Relaxed structures from a DFT study of these cases:
- an O vacancy with 2 N in place of 2 O beside it near the interface of orthorhombic Hf0.5Zr0.5O2(100) on amorphous Al2O3
- an O vacancy near the interface of orthorhombic Hf0.5Zr0.5O2(100) on amorphous Al2O3

They can include metastable forms and reference structures, such as a clean host or a free molecule. Learned potentials proposed many of the starting structures, and made any amorphous part.

A periodic cell (Al54Hf25N2O178Zr25, charge -1, net moment 1 μB), relaxed in HSE06:
284
Lattice="11.3069 0 0 0.0483 11.343 0 0 0 24.4208" pbc="T T T"
O 7.115 3.957 0.041
O 6.211 1.589 0.09
O 3.618 8.165 0.114
O 7.526 8.667 0.103
O 4.478 10.775 0.091
O 1.387 3.383 0.17
O 4.702 4.484 0.226
O 8.632 6.095 0.171
O 10.075 10.058 0.393
O 8.981 2.177 0.486
O 11.139 6.446 0.518
O 1.805 10.979 0.515
Zr 6.416 11.101 0.931
Zr 1.919 1.627 1.129
Zr 8.87 4.24 1.146
Zr 4.15 6.377 1.05
Zr 11.108 8.299 1.224
Hf 1.083 5.058 1.419
Hf 9.873 0.611 1.546
Hf 5.546 3.038 1.459
Hf 7.559 7.207 1.498
Hf 3.251 9.727 1.458
O 3.784 1.83 1.796
O 8.156 10.959 1.949
O 10.653 4.047 2.07
O 1.541 8.608 2.069
O 5.931 6.187 2.232
O 9.457 7.921 2.415
O 0.421 1.145 2.482
O 2.805 5.647 2.521
O 5.094 10.216 2.454
O 7.312 3.416 2.553
O 6.058 1.223 2.702
O 3.861 8.007 2.731
O 1.631 3.409 2.791
O 8.372 5.67 2.795
O 10.554 10.299 2.875
O 0.392 6.417 3.092
O 7.11 8.552 3.088
O 2.656 10.959 3.102
O 9.404 1.782 3.198
O 4.89 3.957 3.206
Zr 4.355 0.641 3.72
Zr 8.799 9.655 3.704
Zr 11.155 2.894 3.776
Zr 2.122 7.435 3.788
Zr 6.599 5.135 3.86
Hf 7.57 1.849 4.071
Hf 3.085 4.093 4.115
Hf 9.897 6.372 4.074
Hf 5.34 8.658 4.081
Hf 0.812 10.902 4.098
O 3.207 2.035 4.62
O 0.975 8.871 4.648
O 7.752 11.129 4.617
O 10.032 4.346 4.656
O 5.474 6.627 4.701
O 0.169 1.292 5.115
O 2.435 5.839 5.128
O 9.24 8.11 5.082
O 4.711 10.401 5.101
O 6.957 3.543 5.172
O 5.832 1.306 5.371
O 1.341 3.557 5.414
O 8.12 5.835 5.376
O 3.582 8.133 5.375
O 10.41 10.376 5.445
O 8.868 2.043 5.81
O 4.374 4.318 5.83
O 11.155 6.584 5.802
O 6.657 8.874 5.776
O 2.12 11.108 5.813
Zr 1.97 1.796 6.406
Zr 8.769 4.091 6.409
Zr 4.255 6.38 6.409
Zr 11.029 8.64 6.411
Zr 6.536 10.91 6.387
Hf 9.995 0.624 6.725
Hf 5.513 2.89 6.743
Hf 0.991 5.159 6.732
Hf 7.79 7.435 6.709
Hf 3.281 9.715 6.735
O 3.799 1.749 7.287
O 10.602 4.014 7.288
O 6.103 6.283 7.252
O 1.56 8.607 7.297
O 8.336 10.843 7.3
O 0.475 1.13 7.719
O 7.28 3.437 7.743
O 2.765 5.684 7.724
O 9.554 7.958 7.753
O 5.071 10.23 7.767
O 6.161 1.177 8.03
O 8.475 5.691 7.985
O 3.933 7.972 7.987
O 10.661 10.217 8.037
O 1.624 3.419 8.066
O 0.415 6.317 8.446
O 7.2 8.549 8.414
O 9.423 1.8 8.459
O 4.925 4.007 8.487
O 2.712 10.839 8.473
Zr 4.415 0.611 9.044
Zr 11.12 2.887 9.046
Zr 6.67 5.165 9.011
Zr 2.163 7.411 9.01
Zr 8.862 9.723 9.098
Hf 0.851 10.838 9.298
Hf 7.632 1.857 9.426
Hf 3.127 4.031 9.381
Hf 9.924 6.392 9.356
Hf 5.427 8.614 9.392
O 5.445 6.567 9.84
O 3.212 1.996 9.922
O 0.982 8.822 9.919
O 7.757 11.19 9.949
O 10.069 4.372 9.961
O 0.215 1.23 10.278
O 7.077 3.614 10.329
O 2.469 5.767 10.274
O 9.364 8.115 10.413
O 4.792 10.366 10.439
O 8.096 5.904 10.554
O 3.576 8.115 10.627
O 10.356 10.437 10.624
O 5.747 1.385 10.716
O 1.346 3.527 10.747
O 6.857 8.899 10.958
O 8.925 2.039 11.144
O 2.106 10.968 11.149
O 4.383 4.262 11.229
O 11.193 6.595 11.19
Zr 1.889 1.588 11.52
Zr 4.172 6.343 11.583
Zr 11.115 8.751 11.648
Zr 8.671 4.171 11.659
Zr 6.502 10.871 11.735
Hf 0.923 5.099 11.955
Hf 7.918 7.436 11.972
Hf 3.459 9.633 12.105
Hf 10.025 0.618 12.155
Hf 5.335 2.762 12.252
O 5.873 6.948 12.44
O 10.524 4.139 12.624
O 8.473 10.703 12.691
O 3.427 1.961 12.76
O 2.498 6.069 12.817
O 0.409 1.641 12.916
O 1.519 8.495 12.868
O 7.125 3.433 12.952
O 8.379 5.721 13.092
O 9.727 8.069 13.086
O 11.115 10.342 13.103
O 6.201 1.015 13.202
N 5.239 9.868 13.159
O 9.44 1.958 13.847
Al 5.73 8.105 13.842
O 7.495 8.291 13.834
Al 10.98 2.973 13.924
O 1.404 3.898 13.896
O 2.821 10.434 13.908
Al 8.742 9.556 14.07
Al 2.885 2.854 14.212
O 4.374 3.777 14.165
Al 1.956 7.144 14.161
Al 1.171 9.905 14.21
Al 7.889 2.626 14.317
O 0.282 6.336 14.477
Al 7.714 5.602 14.732
Al 10.113 7.312 14.707
Al 6.342 0.244 14.786
O 6.028 5.838 14.827
Al 4.144 9.917 15.046
Al 4.485 5.193 15.207
O 7.784 10.539 15.248
O 8.183 4.016 15.382
Al 0.967 4.92 15.433
O 2.715 5.826 15.385
N 4.925 8.277 15.429
O 1.557 8.426 15.351
O 10.034 9.005 15.377
O 6.987 1.728 15.479
O 2.247 2.023 15.514
O 10.841 3.809 15.59
O 0.702 10.947 15.636
O 8.908 6.53 15.724
O 5.035 11.304 15.822
Al 1.672 0.799 16.531
Al 10.981 9.913 16.597
O 3.095 10.09 16.576
Al 9.395 3.903 16.666
Al 5.975 8.063 16.908
O 4.389 4.871 16.966
Al 2.225 8.669 16.986
Al 8.143 10.243 16.95
Al 7.321 1.943 17.161
O 1.138 5.218 17.242
O 9.077 2.255 17.303
O 7.767 8.568 17.27
Al 2.893 5.673 17.487
O 6.614 6.413 17.471
O 9.758 10.815 17.454
Al 4.33 11.034 17.504
Al 8.496 6.844 17.63
O 7.269 0.257 17.756
O 0.445 1.264 17.775
O 3.045 7.389 17.823
O 0.698 9.158 17.835
O 2.832 0.76 17.898
O 6.441 3.188 17.869
Al 5.903 4.816 17.889
O 5.289 9.405 17.89
O 9.004 5.038 17.971
Al 10.077 1.103 18.249
O 10.282 7.146 18.256
Al 0.164 5.846 18.594
O 5.049 0.262 19.038
Al 1.627 1.088 19.188
O 3.079 5.345 19.317
Al 11.316 8.318 19.305
Al 6.878 0.088 19.466
O 1.165 6.978 19.509
Al 4.983 9.211 19.581
O 5.825 4.904 19.666
O 7.963 6.772 19.73
O 10.184 2.102 19.777
O 1.649 2.842 19.756
O 10.825 4.726 19.79
Al 3.022 7.238 19.769
Al 9.017 5.125 19.946
O 4.965 7.474 19.875
O 3.203 9.198 19.856
O 8.784 0.166 19.995
O 0.513 11.177 20.018
Al 3.034 3.873 20.244
O 9.809 8.884 20.156
O 4.425 2.813 20.34
O 8.097 3.689 20.315
Al 6.276 6.434 20.315
O 6.804 1.61 20.368
Al 0.058 3.194 20.416
O 6.412 9.989 20.352
O 2.731 0.537 20.538
Al 4.408 1.06 20.451
Al 6.255 3.356 20.47
Al 8.588 1.968 20.628
Al 10.238 10.568 20.675
Al 2.033 10.229 20.757
O 0.801 8.93 20.982
Al 8.882 7.67 21.139
O 9.304 5.975 21.574
O 3.014 7.164 21.815
O 2.5 4.281 21.944
O 4.985 0.279 21.965
O 7.734 8.69 22.042
O 0.198 2.75 22.127
O 6.389 6.244 22.066
Al 6.303 10.278 22.1
O 6.214 3.509 22.284
O 8.725 2.054 22.402
Al 0.256 8.094 22.413
O 2.767 10.08 22.429
O 10.262 10.546 22.427
O 0.457 6.337 22.455
O 5.286 8.88 22.567
Al 2.117 5.888 22.651
Al 3.583 8.54 22.803
Al 1.775 2.966 22.917
O 9.857 7.966 22.913
Al 3.624 0.125 23.104
Al 6.58 7.763 23.103
Al 10.05 5.988 23.291
O 2.72 1.589 23.394
Al 7.281 2.494 23.383
Al 10.172 2.458 23.42
Al 6.049 4.973 23.398
Al 8.835 9.558 23.409
O 7.408 10.848 23.389
O 10.031 4.213 23.78
O 0.801 8.923 23.834
Al 0.229 10.66 23.824
O 11.129 1.078 24.227
O 5.927 6.669 24.332
O 2.426 5.819 24.377

A periodic cell (Al54Hf25N2O178Zr25, charge -2), relaxed in HSE06:
284
Lattice="11.3069 0 0 0.0483 11.343 0 0 0 24.4208" pbc="T T T"
O 7.118 3.953 0.03
O 6.209 1.594 0.085
O 3.617 8.162 0.121
O 7.538 8.654 0.105
O 4.476 10.778 0.095
O 1.374 3.379 0.155
O 4.705 4.485 0.227
O 8.633 6.087 0.173
O 10.082 10.045 0.403
O 8.996 2.178 0.501
O 11.142 6.434 0.516
O 1.807 10.977 0.513
Zr 6.418 11.111 0.936
Zr 1.922 1.63 1.123
Zr 8.873 4.236 1.147
Zr 4.155 6.379 1.055
Zr 11.115 8.283 1.23
Hf 1.089 5.056 1.417
Hf 9.88 0.61 1.55
Hf 5.551 3.044 1.462
Hf 7.566 7.205 1.505
Hf 3.257 9.731 1.462
O 3.786 1.84 1.787
O 8.158 10.964 1.946
O 10.657 4.054 2.068
O 1.548 8.616 2.069
O 5.936 6.188 2.232
O 9.46 7.925 2.419
O 0.429 1.153 2.48
O 2.808 5.655 2.523
O 5.101 10.226 2.457
O 7.317 3.424 2.553
O 6.062 1.235 2.702
O 3.869 8.015 2.731
O 1.636 3.419 2.788
O 8.377 5.674 2.8
O 10.555 10.312 2.883
O 0.395 6.435 3.08
O 7.114 8.557 3.087
O 2.664 10.97 3.099
O 9.411 1.789 3.2
O 4.894 3.965 3.206
Zr 4.36 0.656 3.725
Zr 8.801 9.666 3.709
Zr 11.158 2.909 3.779
Zr 2.127 7.45 3.791
Zr 6.603 5.147 3.87
Hf 7.578 1.865 4.079
Hf 3.09 4.109 4.12
Hf 9.902 6.386 4.08
Hf 5.347 8.675 4.085
Hf 0.817 10.919 4.101
O 3.214 2.051 4.614
O 0.982 8.888 4.642
O 7.754 11.144 4.61
O 10.039 4.36 4.654
O 5.48 6.644 4.697
O 0.175 1.312 5.114
O 2.443 5.858 5.128
O 9.245 8.128 5.081
O 4.719 10.421 5.101
O 6.964 3.561 5.177
O 5.842 1.326 5.375
O 1.351 3.577 5.414
O 8.131 5.854 5.379
O 3.588 8.155 5.366
O 10.421 10.396 5.446
O 8.876 2.063 5.809
O 4.381 4.336 5.827
O 11.166 6.603 5.793
O 6.664 8.894 5.776
O 2.127 11.131 5.808
Zr 1.981 1.819 6.414
Zr 8.776 4.112 6.422
Zr 4.26 6.405 6.415
Zr 11.04 8.662 6.414
Zr 6.546 10.934 6.396
Hf 10.014 0.65 6.729
Hf 1 5.182 6.744
Hf 7.798 7.456 6.719
Hf 3.293 9.741 6.736
Hf 5.518 2.912 6.757
O 6.111 6.3 7.244
O 3.808 1.766 7.282
O 10.61 4.038 7.287
O 1.57 8.634 7.287
O 8.352 10.87 7.286
O 0.491 1.158 7.716
O 2.775 5.715 7.726
O 9.566 7.984 7.745
O 7.288 3.461 7.752
O 5.082 10.259 7.765
O 6.167 1.203 8.039
O 8.473 5.719 7.99
O 3.944 8.004 7.965
O 10.684 10.247 8.029
O 1.635 3.453 8.07
O 0.418 6.346 8.439
O 7.216 8.582 8.417
O 9.439 1.826 8.455
O 4.924 4.032 8.488
O 2.726 10.853 8.474
Zr 6.658 5.203 9.03
Zr 2.176 7.453 9.011
Zr 4.422 0.637 9.066
Zr 11.143 2.904 9.056
Zr 8.895 9.756 9.091
Hf 0.875 10.847 9.323
Hf 7.649 1.889 9.428
Hf 3.132 4.076 9.412
Hf 9.929 6.412 9.363
Hf 5.437 8.66 9.387
O 5.437 6.619 9.811
O 3.215 2.022 9.921
O 0.958 8.83 9.912
O 7.779 11.218 9.928
O 10.082 4.384 9.959
O 0.244 1.249 10.273
O 7.055 3.636 10.34
O 2.452 5.825 10.274
O 9.344 8.141 10.397
O 4.839 10.41 10.447
O 8.109 5.911 10.551
O 3.579 8.199 10.599
O 10.357 10.464 10.613
O 5.752 1.423 10.726
O 1.361 3.544 10.754
O 6.807 8.931 10.994
O 8.915 2.057 11.145
O 4.361 4.311 11.211
O 11.157 6.599 11.19
O 2.138 10.97 11.157
Zr 1.905 1.576 11.539
Zr 4.134 6.47 11.605
Zr 8.677 4.196 11.674
Zr 11.098 8.763 11.656
Zr 6.553 10.95 11.75
Hf 0.899 5.106 11.954
Hf 7.878 7.454 11.956
Hf 10.014 0.615 12.186
Hf 5.347 2.865 12.193
Hf 3.621 9.682 12.189
O 5.963 6.764 12.362
O 10.53 4.126 12.625
O 3.475 1.982 12.738
O 8.49 10.663 12.7
O 2.474 6 12.817
O 0.396 1.643 12.919
O 1.436 8.451 12.883
O 7.087 3.611 12.95
O 8.479 5.763 13.108
O 9.667 8.107 13.084
O 11.141 10.362 13.072
O 6.526 1.218 13.206
N 5.312 10.242 13.268
O 9.388 1.963 13.82
O 7.375 8.25 13.815
Al 10.943 2.962 13.93
Al 5.646 7.708 13.948
O 2.825 10.373 13.928
O 1.403 3.842 13.962
Al 2.007 7.15 14.123
Al 8.649 9.491 14.083
Al 7.722 2.485 14.207
Al 2.908 2.812 14.227
O 4.387 3.771 14.182
Al 1.164 9.848 14.189
O 0.276 6.325 14.452
Al 6.277 0.172 14.69
Al 7.688 5.535 14.669
Al 10.069 7.253 14.656
O 5.98 5.94 14.755
Al 4.178 9.917 15.064
Al 4.456 5.189 15.2
O 8.059 3.946 15.337
O 7.755 10.507 15.255
Al 0.938 4.923 15.418
O 2.716 5.816 15.398
O 1.582 8.392 15.354
O 9.995 8.943 15.38
O 6.923 1.651 15.511
O 2.347 1.853 15.471
N 4.944 8.307 15.489
O 10.781 3.833 15.572
O 0.683 10.882 15.616
O 8.869 6.471 15.705
O 5.042 11.294 15.865
Al 1.778 0.641 16.513
Al 9.303 3.91 16.597
Al 10.958 9.859 16.576
O 3.046 10.146 16.593
Al 5.988 8.084 16.948
O 4.411 4.871 16.956
Al 2.229 8.667 16.976
Al 8.132 10.247 16.951
Al 7.296 1.913 17.156
O 9.066 2.252 17.241
O 1.137 5.195 17.232
O 7.776 8.564 17.299
O 9.765 10.813 17.442
Al 2.894 5.669 17.46
O 6.605 6.403 17.455
Al 4.359 11.04 17.528
Al 8.486 6.818 17.601
O 0.51 1.21 17.726
O 7.298 0.243 17.813
O 3.031 7.384 17.829
O 0.682 9.123 17.828
O 2.885 0.773 17.938
O 6.444 3.164 17.91
Al 5.916 4.8 17.896
O 5.27 9.404 17.923
O 8.94 5.012 17.951
Al 10.132 1.137 18.11
O 10.271 7.098 18.258
Al 0.165 5.809 18.587
O 5.066 0.241 19.073
Al 1.643 1.066 19.179
O 3.074 5.323 19.299
Al 11.311 8.286 19.301
Al 6.888 0.055 19.515
O 1.153 6.942 19.516
Al 4.962 9.203 19.607
O 10.156 2.02 19.714
O 1.627 2.817 19.749
O 5.828 4.899 19.67
O 7.947 6.759 19.736
O 10.798 4.672 19.754
Al 3.011 7.219 19.762
Al 8.998 5.104 19.925
O 4.95 7.459 19.88
O 3.186 9.18 19.869
O 0.518 11.159 20.027
O 8.707 0.096 20.153
Al 3.013 3.855 20.231
O 9.813 8.86 20.153
O 4.411 2.807 20.336
O 8.106 3.654 20.316
Al 6.266 6.429 20.323
O 6.779 1.599 20.393
Al 0.017 3.135 20.38
Al 6.253 3.342 20.45
O 6.388 9.953 20.381
Al 4.41 1.055 20.462
O 2.731 0.525 20.559
Al 8.572 1.916 20.632
Al 10.229 10.551 20.682
Al 2.02 10.216 20.766
O 0.803 8.902 20.983
Al 8.877 7.651 21.13
O 9.311 5.958 21.559
O 3.018 7.144 21.822
O 2.479 4.263 21.934
O 4.982 0.275 21.983
O 7.744 8.676 22.049
O 0.167 2.72 22.102
O 6.388 6.242 22.071
Al 6.298 10.273 22.119
O 6.198 3.516 22.272
O 8.712 2.048 22.41
Al 0.255 8.082 22.417
O 2.763 10.064 22.437
O 10.284 10.514 22.437
O 0.457 6.323 22.457
O 5.286 8.871 22.586
Al 2.115 5.87 22.651
Al 3.581 8.524 22.807
Al 1.744 2.947 22.898
O 9.859 7.943 22.92
Al 3.611 0.116 23.105
Al 6.588 7.758 23.11
Al 10.048 5.977 23.282
O 2.703 1.582 23.387
Al 10.158 2.448 23.424
Al 7.255 2.499 23.359
Al 6.045 4.973 23.398
Al 8.843 9.543 23.413
O 7.409 10.836 23.404
O 10.029 4.205 23.774
O 0.806 8.906 23.841
Al 0.234 10.645 23.831
O 11.126 1.067 24.224
O 5.929 6.666 24.336
O 2.432 5.811 24.377
